r²SCAN-D4/SMD//B3LYP-D4 predicts that the aqueous-phase H₂O₂ oxidation of the Si(SiH₃)F₂-SiH₃ cluster model of Si at its Si-Si bond (1 extra explicit H2O, 1 M etchant, multistep oxidation) (remark: this method missed its lab check; the change with temperature is unreliable) has a common logarithm of the transition-state theory (TST) rate per bond per second in 1 molar etchant at 80 °C of -2.4. LAK on r²SCAN geometries gives an O atom (bonded to 2 In, 1 Ga and 1 Zn; 2.90 Å from the defect) at an O vacancy holding one H (charge -1; as H on metal; the missing O was bonded to 1 In, 1 Ga and 2 Zn; nearest metals Ga at 1.7 Å, Zn at 1.9 Å, Zn at 1.9 Å, In at 2.6 Å and Ga at 3.2 Å) in amorphous In-Ga-Zn-O (In:Ga:Zn = 4:2:3) (remark: such values missed their lab check; a learned potential made the glass; metals trap two of the electrons, and in HSE06 such forms are almost never as stable as charge +1) a NQCC C_Q for ¹⁷O of -2.06 MHz. harmonic transition-state theory on optB88-vdW//rev-vdW-DF2 gives the reaction Ti(N(CH3)2)3(NH2)(Cp)* → Ti(N(CH3)2)3(Cp)* + NH2* on N/Ti-terminated TiN(100) (remark: the same calculation in rev-vdW-DF2 missed its lab check on barriers) a log₁₀(k_−1/s⁻¹), reverse step, per site with θ = 1 for each reacting adsorbate, T = 300 °C of 11.5. r²SCAN on r²SCAN+rVV10 geometries predicts that a Cl atom (bonded to Hf, and to Pd of the surface; one of 3 alike) of intact adsorbed HfCl4 on Pd(111) (clean surface) (adsorbate coverage of 0.95 per nm²) has a Q_Bader of Cl (ground state) of -0.53 e, a Bader charge on Cl in the core-hole state, including the charge of the hole of -0.01 e and a ΔN_Bader of the adsorbate (core-hole state minus ground state, overestimates charge transfer) of 0.57.